Simulation summary

Crystal  Symmetry  Method  Result
MgGeAs2  I-42d  GGA-PBEsol  elastic constant C13 47.73 GPa; elastic constant C33 67.51 GPa; elastic constant C44 36.30 GPa; Poisson's ratio (Hill average) 0.310; longitudinal speed of sound in a polycrystal 4.663 km/s; transverse speed of sound in a polycrystal 2.446 km/s
ScSnSe2I  I-4m2  GGA-PBE  elastic constant C13 25.43 GPa; elastic constant C33 68.85 GPa; elastic constant C44 7.60 GPa; Poisson's ratio (Hill average) 0.359; longitudinal speed of sound in a polycrystal 3.464 km/s; transverse speed of sound in a polycrystal 1.626 km/s
Al2SeS  R3m  optB88-vdW  elastic constant C13 9.74 GPa; elastic constant C33 34.18 GPa; elastic constant C44 7.76 GPa
YSc4N5  I4/m  r²SCAN  elastic constant C13 103.5 GPa; elastic constant C33 386.0 GPa; elastic constant C44 162.1 GPa; Poisson's ratio (Hill average) 0.193; longitudinal speed of sound in a polycrystal 9.327 km/s; transverse speed of sound in a polycrystal 5.753 km/s
ZrNbC2  P4/mmm  GGA-PBEsol  elastic constant C13 109.0 GPa; elastic constant C33 632.0 GPa; elastic constant C44 177.3 GPa; Poisson's ratio (Hill average) 0.207; longitudinal speed of sound in a polycrystal 8.667 km/s; transverse speed of sound in a polycrystal 5.270 km/s
HfSnSi2O8  I-4m2  GGA-PBE  elastic constant C13 138.2 GPa; elastic constant C33 436.0 GPa; elastic constant C44 92.14 GPa; Poisson's ratio (Hill average) 0.295; longitudinal speed of sound in a polycrystal 7.320 km/s; transverse speed of sound in a polycrystal 3.947 km/s
PtAu  R-3m  r²SCAN  elastic constant C13 169.0 GPa; elastic constant C33 275.3 GPa; elastic constant C44 28.38 GPa; Poisson's ratio (Hill average) 0.398; longitudinal speed of sound in a polycrystal 3.704 km/s; transverse speed of sound in a polycrystal 1.526 km/s
In2GaAlO6  P-6m2  GGA-PBEsol  elastic constant C13 136.0 GPa; elastic constant C33 298.2 GPa; elastic constant C44 101.9 GPa; Poisson's ratio (Hill average) 0.310; longitudinal speed of sound in a polycrystal 6.971 km/s; transverse speed of sound in a polycrystal 3.656 km/s
TaNbC2  P4/mmm  GGA-PBE  elastic constant C13 129.4 GPa; elastic constant C33 683.4 GPa; elastic constant C44 172.4 GPa
Zn4S2SeTe  P3m1  GGA-PBE  elastic constant C13 32.34 GPa; elastic constant C33 114.1 GPa; elastic constant C44 22.60 GPa; Poisson's ratio (Hill average) 0.296; longitudinal speed of sound in a polycrystal 4.440 km/s; transverse speed of sound in a polycrystal 2.391 km/s
Cu2InAlS4  P-3m1  GGA-PBE  elastic constant C13 45.52 GPa; elastic constant C33 238.9 GPa; elastic constant C44 5.51 GPa; Poisson's ratio (Hill average) 0.372
PbSi5C6  P3m1  GFN1-xTB (tight binding)  elastic constant C13 77.60 GPa; elastic constant C33 405.2 GPa; elastic constant C44 94.50 GPa